Simulation summary

Within r2SCAN, the (100) face of platinum dialuminide (Fm3̄m, cubic) (fluorite-type structure, 17.7 Å slab, relaxed in the 1×1 cell, cut between atomic planes 1.47 Å apart, with Pt outermost on one side and Al on the other, on the side cut with Pt outermost, for the Al atom 1.31 Å below the outermost atom) is found to have an outward displacement from the bulk site of -0.01 Å, a lateral displacement from the bulk site of 0.00 Å, a Bader charge of 1.98 e and a shortest Al-Pt distance of 2.462 Å.
Within ωB97M-V/SMD//B3LYP-D4, the aqueous cleavage of the Si-N bond of Si(NH2)3-N(SiH3)2 (a cluster model of silicon nitride) by water (helped by ethylenediamine) (3 further explicit waters, etchant at 1 mol/L, associative path) (remark: this method missed its lab check) is found to have a Gibbs energy of the reactant complex relative to the separated reactants (25 °C) of 17.4 kJ/mol, a Gibbs energy of the first transition state relative to the separated reactants (Si-O forms and H transfer, 25 °C) of 69.5 kJ/mol, a Gibbs energy of the first intermediate relative to the separated reactants (adduct, 25 °C) of 59.6 kJ/mol, a Gibbs energy of the second transition state relative to the separated reactants (H transfer, 25 °C) of 68.0 kJ/mol, a Gibbs energy of the second intermediate relative to the separated reactants (adduct, 25 °C) of 2.9 kJ/mol and a Gibbs energy of the third transition state relative to the separated reactants (Si-N breaks, 25 °C) of 79.2 kJ/mol.
Within rev-vdW-DF2//r2SCAN+rVV10, an inhibitor layer of aniline (bound by aniline → C6H6N* + ½ H2) on bare Cu(111) (1.48 nm² cell) (remark: r2SCAN+rVV10 missed its lab check on layers' densities and losses) is found to have a reaction energy per added molecule (from 0 to 0.7 per nm²) of -0.10 eV, a reaction energy per added molecule (from 0.7 to 1.3 per nm²) of -0.05 eV, a reaction energy per added molecule (from 1.3 to 2 per nm²) of -0.12 eV, a reaction energy per added molecule (from 2 to 2.7 per nm²) of -0.22 eV, a reaction energy per added molecule (from 2.7 to 3.4 per nm²) of -0.14 eV and a reaction energy per added molecule (from 3.4 to 4 per nm²) of -0.34 eV.
rutile TiO₂ with 2 Ga_Ti and 1 V_O per 8-f.u. cell (lowest-energy configuration found, (101) film coherently strained to RuO₂, space group P1, ideal rutile axes) was studied in LDA (remark: not checked against measurements; for one orientation of the dopants), where its lattice constant a equals 4.569 Å, its lattice constant b equals 4.431 Å, its lattice constant c equals 2.960 Å, its volume per formula unit equals 29.95 Å³ and its largest deviation of a cell angle from 90° equals 1.7 degrees.
an O vacancy near the interface of amorphous Al2O3 on amorphous InGa3Zn2O8 (6.7 Å into the amorphous InGa3Zn2O8 from interface 2, total charge +2, reaction: H in the O vacancy + H on a nearby anion → the vacancy + H2) was studied in HISS + transition-state theory with a kT/h prefactor (remark: one path at one site in one model; the reactants have a lower arrangement; not checked against measurements), where its log10 of the zero-point-corrected forward rate per second (at 125 °C) equals -2.7 and its log10 of the zero-point-corrected forward rate per second (at 400 °C) equals 3.9.
Within HISS, near-interfacial nitrogen vacancy in the Si₃N₄/Si(001) system (2.3 Å into the amorphous Si₃N₄ from interface 2, site bonded to 3 Si, E_F at the VBM of Si, vs. N₂ molecules) (remark: one site in one model; includes a wider rearrangement of the stack; probably a metastable form; not checked against measurements) is found to have a formation energy (charge -1) of 5.15 eV.
Within PBE0-D3(BJ)//ωB97X-D3(BJ), the gas-phase dissociative electron attachment e⁻ + W(C6H6)(CO)2 → W(C6H6)(CO)⁻ + CO (remark: not checked against measurements; a ground state's spin is unsure) is found to have a thermochemical threshold energy at 0 K of 1.63 eV.
Within r2SCAN, a Ga atom (bonded to 4 O at 1.79 to 1.91 Å) (the lower in coupling of 2 such) in a-In–Ga–Zn–O with cation ratio In:Ga:Zn = 1:2:1 (no defects, quench #4) (remark: such values missed their lab check; a learned potential made the glass; the sign means little, as η is near 1) is found to have a quadrupole coupling C_Q of ⁷¹Ga of -27.9 MHz and a field-gradient asymmetry η of 0.91.
Within ωB97M-V//ωB97X-D3(BJ), gaseous RuMeCl3 (name: trichloro(methyl)ruthenium) (remark: a ground state's spin is unsure) is found to have an electronic energy of the triplet relative to the singlet of 0.10 eV and an electronic energy of the quintet relative to the singlet of 0.49 eV.
[Ag(C₃H₄N₂)(H₂O)₂]⁺ = [Ag(C₃H₄N₂)(OH)] + H₂O + H⁺ (aqueous) (ligand, in any protonation state: imidazole) was studied in DLPNO-CCSD(T)/CBS//B3LYP-D4 plus ωB97M-V/SMD solvation with no outer waters and a literature proton hydration energy (remark: the same calculation in ωB97M-V/SMD missed its lab check; the method's mean absolute error on like measurements is 4.4 log units), where its pKa at 25 °C equals 8.5.
Within r2SCAN on r2SCAN+rVV10 geometries, an unsupported (110) nanosheet comprising 8 cationic layers of m-ZrO₂ (P21/c) (4 H₂O(ads) per side per cell, cell area 39 Å²) (remark: not checked against measurements; some molecules are loosely bound and turn easily; sensitive to the arrangement of H) is found to have a magnitude of the difference between its faces' vacuum levels of 0.00 eV.
Within LAK on r2SCAN geometries, an O atom (bonded to 3 In and 1 Ga; 2.59 Å from the defect) at interstitial H (charge -1; as a hydroxyl; nearest metals Ga at 2.4 Å, In at 2.6 Å, In at 2.6 Å, Ga at 2.8 Å and In at 2.9 Å) in non-crystalline In-Ga oxide of metal composition In:Ga = 2:1 (remark: such values missed their lab check; a learned potential made the glass; metals trap two of the electrons, and in HSE06 such forms are almost never as stable as charge +1) is found to have a quadrupole coupling C_Q of ¹⁷O of 3.48 MHz.
An O atom (bonded to 1 In and 3 Zn; 3.03 Å from the defect) at an O vacancy holding one H (charge -1; as H on metal; the missing O was bonded to 2 In and 2 Zn; nearest metals Zn at 2.0 Å, Zn at 2.1 Å, In at 2.1 Å, In at 2.3 Å and In at 3.7 Å) in a-In–Ga–Zn–O with cation ratio In:Ga:Zn = 5:1:6 was studied in r2SCAN (remark: such values missed their lab check; a learned potential made the glass; metals trap two of the electrons, and in HSE06 such forms are almost never as stable as charge +1; includes a lasting rearrangement of the glass), where its quadrupole coupling C_Q of ¹⁷O equals 1.64 MHz and its field-gradient asymmetry η equals 0.84.
Within rev-vdW-DF2, B(ads) as an atomic adsorbate on Al-terminated Al₃Ta(110) (remark: this method missed its lab check) is found to have a formation energy (against BH3(g) and H2(g)) of 0.54 eV.
The reaction Si-C + NH3 → Si-NH2 + H-C of one molecule with one Si-C bond in Si₃₆N₂₂C₂₈H₅₄ model of a-SiCN:H at 39 at% H (Si–C scission at a site chosen as representative, 1.85 Å bond, target Si bound to 1 H, 1 N and 2 C, leaving-group C to 1 H and 3 Si at 106°, 110° and 116° to the cleaved bond) was studied in PBE0-D3(BJ) on r2SCAN+rVV10 geometries (remark: barely checked against measurements; the glass is a bond-switching model; other bonds change too; probably about 0.2 eV too low, to judge by coupled cluster on molecules), where its transition-state energy (relative to the free gas and the empty glass) equals 2.87 eV and its activation barrier (from the molecule's lowest state beside the bond) equals 3.23 eV.
Within r2SCAN+rVV10, scandium-doped tetragonal Hf₀.₅Zr₀.₅O₂ (space group P42/nmc) with Sc on 6.25% of its cation sites and compensating vacancies on 1.56% of its O sites (epitaxial constraint: polar phase (001), biaxial strain -2%, orientation of lowest energy for this phase, 1 SQS, Hf₁₅Zr₁₅Sc₂O₆₃) (remark: not checked against measurements) is found to have a calculated band gap (counting any defect levels) of 4.5 eV.
Within r2SCAN+rVV10//rev-vdW-DF2, the reaction SiH2Cl2* → SiH2Cl* + Cl* on Si-terminated C54-TiSi2(111) precovered with 8.8 Si per nm² (1.36 nm² cell) (remark: the same calculation in rev-vdW-DF2 missed its lab check on clean surfaces' barriers) is found to have an activation barrier from the adsorbed reactant of 0.86 eV, a reverse activation barrier from the separately adsorbed products of 1.39 eV and an energy of the transition state relative to the gas-phase reactant of 0.50 eV.
Within r2SCAN+rVV10, bare Ir(111) following nitrogen adsorption, 1.3 × 10¹⁴ cm⁻² N added (simulation cell with a 0.76 nm² cross-section parallel to the surface) (remark: from a provisional projection) is found to have a mean N-Ir ICOHP (added N bonded to 3 Ir, in an hcp hollow) of -5.12 eV and a mean N-Ir bond order ICOBI (added N bonded to 3 Ir, in an hcp hollow) of 0.72.
gaseous GeF4(OH2) (name: aquatetrafluorogermanium) was studied in ωB97X-D3(BJ), where its shortest Ge-F distance (center to ligand) equals 1.704 Å, its longest Ge-F distance (center to ligand) equals 1.719 Å, its Ge-O distance equals 2.249 Å, its smallest F-Ge-F angle equals 100 degrees, its largest F-Ge-F angle equals 117 degrees and its smallest F-Ge-O angle equals 79 degrees.
A free-standing (100) slab, 0.72 nm thick, of nickel monoaluminide (Pm3̄m, cubic) (5-atomic-layer slab, Al termination on both surfaces, ordered N overlayer adsorbed on the upper one at a coverage of 6.1 atoms/nm², 300 K, current ∥ [011]) was studied in RPBE on rescaled r2SCAN geometries (remark: not checked against measurements), where its ballistic conductance per width equals 8.11 G₀/nm, its ballistic conductance per cross-sectional area equals 0.862 ×10¹⁵ S/m², its ratio to the bulk's ballistic conductance per area equals 0.865 and its ratio to the bulk's conductivity (at the same constant relaxation time) equals 0.683.
Within rev-vdW-DF2, Ta(NH)F adsorbed on the nitrogen-terminated (101̄1) face of epsilon-phase TaN is found to have a net Bader charge on the adsorbate of -0.27 e, a work function change on adsorption (one adsorbate per 1.12 nm²) of 0.22 eV and a highest harmonic wavenumber of the adsorbate of 3332 cm-1.
Within ωB97M-V//ωB97X-D3(BJ), the gas-phase fragmentation of CHCl⁺ to H⁺ and neutral CCl (remark: not checked against measurements) is found to have a dissociation energy at 0 K of 7.68 eV.
the gas-phase reaction AsEtCl2 → AsCl2 + Et was studied in a collision-limit estimate on PBE0-D3(BJ) (remark: not checked against measurements), where its log10 of an upper bound on the high-pressure rate constant in s⁻¹ (200 °C) equals -7.4, its log10 of an upper bound on the high-pressure rate constant in s⁻¹ (300 °C) equals -2.6 and its log10 of an upper bound on the high-pressure rate constant in s⁻¹ (400 °C) equals 0.7.
Within r2SCAN+rVV10, La/P co-substituted Pca2₁ Hf₀.₅Zr₀.₅O₂ (La on 6.25% of cation sites, P on 6.25% of cation sites) (fully relaxed, single Hf₁₄Zr₁₄La₂P₂O₆₄ SQS) (remark: the polar phase is strongly distorted; a more distorted form of the stress-free polar phase is lower) is found to have a mean Bader charge of La of 2.16 e, a mean Bader charge of Hf of 2.72 e, a mean Bader charge of Zr of 2.69 e, a mean Bader charge of P of 3.81 e and a mean Bader charge of O of -1.37 e.